Computed values

r²SCAN gives rhombohedral CuAl4Si (R-3m) a density of electronic states g(E) within roughly 0.2 eV on either side of the Fermi level of 0.275 states/eV per atom, a direction-averaged ω_p of 6.359 eV, a Drude ħω_p (ab-plane component) of 7.136 eV, a Drude ħω_p (c-axis component) of 4.411 eV, a ρ × λ (directional average) of 12.19 10⁻¹⁶ Ω m² and an in-plane ρ_0 × λ (⊥ c) of 10.04 10⁻¹⁶ Ω m².
HSE06 gives VRh3 (Pm-3m) (+2.4% uniaxial strain along [001], other dimensions held) a density of electronic states g(E) within roughly 0.2 eV on either side of the Fermi level of 0.394 states/eV per atom, a ⟨v_F⟩ of 6.385 10⁵ m/s, a total energy per atom referenced to zero strain of 10.50 meV/atom and a uniaxial stress (+ tensile, − compressive) of 10.45 GPa.
r2SCAN-L gives orthorhombic HfPd (Cmcm) a density of electronic states g(E) within roughly 0.2 eV on either side of the Fermi level of 0.636 states/eV per atom and a ⟨v_F⟩ of 3.157 10⁵ m/s.
LDA predicts that trigonal Hf2TaSe3Te3 (P3m1) (-4.5% equibiaxial strain in (0001)) (remark: doubtful) has a density of electronic states g(E) within roughly 0.2 eV on either side of the Fermi level of 0.481 states/eV per atom.
PBEsol gives MoFe3Si2 (P4/mmm) (+0.8% uniaxial strain along [001]) a density of electronic states g(E) within roughly 0.2 eV on either side of the Fermi level of 0.598 states/eV per atom, a total energy per atom referenced to zero strain of 0.788 meV/atom and a uniaxial stress (+ tensile, − compressive) of 2.417 GPa.
PBEsol predicts that tetragonal CaIrRuGe2 (I-4m2) has a density of electronic states g(E) within roughly 0.2 eV on either side of the Fermi level of 0.497 states/eV per atom.
HSE06 gives hexagonal Ta3WN4 (P-6m2) a density of electronic states g(E) within roughly 0.2 eV on either side of the Fermi level of 0.247 states/eV per atom.
vdW-DF3-opt1 gives trigonal Ta2Nb2CN (P-3m1) (at the lattice parameters of Ta2Mo2CN) a density of electronic states g(E) within roughly 0.2 eV on either side of the Fermi level of 0.358 states/eV per atom.
r2SCAN+D3(BJ) predicts that Ta3Nb4 (I4/mmm) (+1.5% biaxial strain in the (110) plane, other dimensions held) has a density of electronic states g(E) within roughly 0.2 eV on either side of the Fermi level of 1.446 states/eV per atom, a total energy per atom referenced to zero strain of 10.21 meV/atom and an average in-plane stress (tensile positive) of 5.816 GPa.
WC gives SrIrGe2 (R-3m) a density of electronic states g(E) within roughly 0.2 eV on either side of the Fermi level of 0.601 states/eV per atom and a ⟨v_F⟩ of 4.031 10⁵ m/s.
r²SCAN gives TiCr5 (C2/m) (-2.4% biaxial strain in the (010) plane, other dimensions held) a density of electronic states g(E) within roughly 0.2 eV on either side of the Fermi level of 0.589 states/eV per atom, a total energy per atom referenced to zero strain of 24.33 meV/atom and an average in-plane stress (tensile positive) of -14.20 GPa.
PBEsol predicts that orthorhombic Nb3W5 (Pmm2) has a density of electronic states g(E) within roughly 0.2 eV on either side of the Fermi level of 0.793 states/eV per atom, a Voigt–Reuss–Hill shear modulus of 79.76 GPa, a polycrystalline Young's modulus (Hill) of 217.3 GPa, a Hill-averaged Poisson ratio of 0.362, an aggregate compressional wave velocity V_P of 4.957 km/s and a polycrystalline transverse sound velocity of 2.305 km/s.
r2SCAN+rVV10 gives AgNiTe2 (R-3m) a density of electronic states g(E) within roughly 0.2 eV on either side of the Fermi level of 0.585 states/eV per atom and a ⟨v_F⟩ of 5.716 10⁵ m/s.
WC gives rhombohedral SrAu4P2 (R-3m) a density of electronic states g(E) within roughly 0.2 eV on either side of the Fermi level of 0.220 states/eV per atom.
WC predicts that cubic Ta6PtSn (Pm-3) (remark: doubtful: the average over energy may be far from the value at the Fermi level itself, and can even change the other way) has a density of electronic states g(E) within roughly 0.2 eV on either side of the Fermi level of 1.402 states/eV per atom.
HSE06 predicts that ZrAu4 (I4/m) (on the lattice of TiAu4) has a density of electronic states g(E) within roughly 0.2 eV on either side of the Fermi level of 0.194 states/eV per atom.
rVV10 predicts that trigonal Sn3S5Se (P3m1) (remark: doubtful: it relaxed to a cell whose proportions differ from the given one's by over 8%) has a density of electronic states g(E) within roughly 0.2 eV on either side of the Fermi level of 0.256 states/eV per atom.
HSE06 gives cubic MgSnTe (F-43m) a density of electronic states g(E) within roughly 0.2 eV on either side of the Fermi level of 0.409 states/eV per atom and a ⟨v_F⟩ of 5.246 10⁵ m/s.
PBEsol predicts that monoclinic VMoGe4 (C2/m) has a density of electronic states g(E) within roughly 0.2 eV on either side of the Fermi level of 0.398 states/eV per atom, a Voigt–Reuss–Hill shear modulus of 128.6 GPa, a polycrystalline Young's modulus (Hill) of 305.5 GPa, a Hill-averaged Poisson ratio of 0.188, an aggregate compressional wave velocity V_P of 6.346 km/s and a polycrystalline transverse sound velocity of 3.932 km/s.
optB86b-vdW predicts that cubic MgHfPtZn (F-43m) (+1.5% equibiaxial strain in (001)) has a density of electronic states g(E) within roughly 0.2 eV on either side of the Fermi level of 0.464 states/eV per atom, a ⟨v_F⟩ of 4.287 10⁵ m/s, a total energy per atom referenced to zero strain of 2.434 meV/atom and an average in-plane stress (tensile positive) of 1.663 GPa.
LDA (VWN) predicts that Nb6MoW3 (Amm2) has a density of electronic states g(E) within roughly 0.2 eV on either side of the Fermi level of 0.799 states/eV per atom.
optB86b-vdW predicts that monoclinic MoSSe (P21/m) (at the lattice parameters of ZrSSe) has a density of electronic states g(E) within roughly 0.2 eV on either side of the Fermi level of 0.849 states/eV per atom.
vdW-DF3-opt2 predicts that VRhZn (P4/nmm) (-3% biaxial strain in the (001) plane) (remark: doubtful: the average over energy may be far from the value at the Fermi level itself, and can even change the other way) has a density of electronic states g(E) within roughly 0.2 eV on either side of the Fermi level of 0.732 states/eV per atom.
TM gives 1T-TaS2 (P-3m1) a density of electronic states g(E) within roughly 0.2 eV on either side of the Fermi level of 0.517 states/eV per atom and a ⟨v_F⟩ of 5.156 10⁵ m/s.